Calculated properties

monoclinic Mn(NH3)2I2 (space group C2/m) by HSE06 -> calculated minimum vertical gap between the valence and conduction bands 4.33 eV, calculated electronic band gap Eg with SOC included 4.25 eV
monoclinic Sn3S2I2 (space group C2/m) by r2SCAN+rVV10 -> calculated minimum vertical gap between the valence and conduction bands 1.21 eV, calculated electronic band gap Eg with SOC included 1.02 eV